Simulation summary

We ran optB88-vdW//r2SCAN+rVV10 on the reaction MoO2Br2 → MoO2Br* + Br* at a full inhibitor layer of bis(dimethylamino)dimethylsilane (bound by SiMe2(NMe2)2 → SiC4H12N* + C2H6N*; 1.1 per nm²) on bare TiN(100) surface (cell footprint 1.78 nm²) (remark: not checked against measurements) and found that its reaction energy (from the separated reactants to the adsorbed products) is -3.82 eV.
We ran RPBE//rev-vdW-DF2 on breakdown of Ni(PF₃)₃ already adsorbed on Ni/Si-terminated NiSi(111) into Ni(PF₃)₂* and PF₃* (remark: this method puts whole depositions too far uphill) and found that its reaction energy (each species adsorbed separately) is -0.45 eV.
We ran rev-vdW-DF2//r2SCAN+rVV10 on the reaction HfCl4 → HfCl3* + Cl* at a full inhibitor layer of ethanethiol (bound by EtSH → C2H5S* + ½ H2; 6.1 per nm²) on bare W(110) slab (cell footprint 1.48 nm²) (remark: not checked against measurements; a product has no bond to the surface, and might desorb; other bonds change too; the inhibitors move aside, over an unknown barrier) and found that its reaction energy (from the separated reactants to the adsorbed products) is -0.86 eV.
When CH₂CHCHCH₂* → CH₂CHCHCH* + H* on Ru(101̄5) is calculated with r2SCAN+rVV10//rev-vdW-DF2 (remark: not checked against measurements), the reaction energy (each species adsorbed separately) is 0.20 eV.
We ran rev-vdW-DF2 on the reaction CHCO* → CCO* + H* on Cu(111) (remark: not checked against measurements) and found that its reaction energy (each species adsorbed separately) is -0.02 eV.
We ran optB88-vdW//rev-vdW-DF2 on splitting of chemisorbed Si₃H₈ into adsorbed SiH₃SiHSiH₃ and a hydrogen adatom on Si-terminated TaSi₂(101̄2) (remark: not checked against measurements; an adsorbate has partly split) and found that its reaction energy (each species adsorbed separately) is -0.71 eV.
We ran r2SCAN+rVV10//rev-vdW-DF2 on AlCl* + H* -> Al* + HCl* on RhAl(110) (Al/Rh termination) (remark: this method puts whole depositions too far uphill) and found that its reaction energy (each species adsorbed separately) is 2.58 eV.
When the reaction CH3CH2CH2* → CH3CHCH2* + H* on Mo(321) is calculated with r2SCAN+rVV10//rev-vdW-DF2 (remark: not checked against measurements), the reaction energy (each species adsorbed separately) is -0.48 eV.
We ran RPBE//rev-vdW-DF2 on the reaction CH3CHC* → CH2CHC* + H* on Si-terminated hexagonal MoSi2(10-11) (remark: not checked against measurements) and found that its reaction energy (each species adsorbed separately) is 0.34 eV.
When RhCl(PF₃)₂* + BH₂* → Rh(PF₃)₂* + BH₂Cl* on Rh(211) is calculated with optB88-vdW//rev-vdW-DF2 (remark: this method puts whole depositions too far uphill; a bond is so stretched that an adsorbate may be little more than its pieces), the reaction energy (each species adsorbed separately) is 0.07 eV.
When scission of CH₃CH₂CH₂* into CH₃CHCH₂* and H* on γ-TiAl(110) terminated by Al is calculated with r2SCAN+rVV10//rev-vdW-DF2 (remark: not checked against measurements; the slab's lower magnetic state isn't used), the reaction energy (each species adsorbed separately) is 0.00 eV.
We ran optB88-vdW//r2SCAN+rVV10 on the reaction O-H* + Hf(NMe2)4 → O-Hf(NMe2)3* + HNMe2 (Hf(NMe2)4 = tetrakis(dimethylamido)hafnium) at a full inhibitor layer of methanesulfonic acid (bound by MeSO3H + OH* → CH3SO3* + H2O; 4.2 per nm²), less one molecule per cell, on amorphous HfO2 with 6.7 OH per nm² (1.19 nm² cell) (remark: not checked against measurements; one patch of a glass that a learned potential made; the reference layer relaxed to a lower form; the separated products may be too high) and found that its reaction energy (from the separated reactants to the separated products) is -1.01 eV.
When the reaction O-H* + SiMe3(OMe) → O-SiMe3* + MeOH (SiMe3(OMe) = methoxytrimethylsilane) on amorphous SiO₂ film surface with an areal OH density of 4.1/nm² (cell footprint 1.45 nm²) is calculated with HSE06-D3(BJ)//r2SCAN+rVV10 (remark: not checked against measurements; one patch of a glass that a learned potential made; the slab has a lower form), the reaction energy (from the separated reactants to the adsorbed products) is -0.93 eV, the reaction energy (from the separated reactants to the separated products) is -0.50 eV and the desorption energy of the gaseous product is 0.43 eV.
We ran ωB97M-V//r2SCAN+rVV10 on the reaction Si-H* + HfCl4 → Si-Cl* + HfHCl3 at a full inhibitor layer of butylphosphonic acid (bound by BuPO3H2 + H* → PC4H10O3* + H2; 5.1 per nm²) on Si(100)-(2×1):H with one H per dimer atom (cell footprint 1.18 nm²) (remark: not checked against measurements) and found that its reaction energy (from the separated reactants to the separated products) is 2.37 eV.
When the reaction N-H* + HfCl4 → N-HfCl3* + HCl at a full inhibitor layer of benzotriazole (bound by benzotriazole + NH2* → C6H4N3* + NH3; 3.4 per nm²), less one molecule per cell, on a-Si₃N₄ surface bearing 4.3 NH₂ groups and 4.3 NH groups per nm² (cell footprint 1.16 nm²) is calculated with rev-vdW-DF2//r2SCAN+rVV10 (remark: not checked against measurements; its edge-sharing tetrahedra may be unusually reactive; one patch of a glass that a learned potential made; the slab has a lower form), the reaction energy (from the separated reactants to the separated products) is 0.48 eV.
When the reaction Ta((CH3)3CN)(N(CH3)2)(NH2)* → Ta((CH3)3CN)(N(CH3)2)(NH)* + H* on N-terminated ε-TaN(10-11) is calculated with optB88-vdW//rev-vdW-DF2 (remark: this method puts whole depositions too far uphill), the reaction energy (each species adsorbed separately) is -1.01 eV.
We ran RPBE//rev-vdW-DF2 on the elementary step CH₂C(O)CHCO* + O* → CHC(O)CHCO* + OH* on Co(0001) (remark: not checked against measurements) and found that its reaction energy (each species adsorbed separately) is 0.67 eV.
When the reaction CH₃C(CH₃)C(CH₃)CH₃* → CH₃C(CH₂)C(CH₃)CH₃* + H* on Ru/Si-terminated CsCl-type RuSi(110) is calculated with rev-vdW-DF2 (remark: not checked against measurements), the reaction energy (each species adsorbed separately) is 0.17 eV.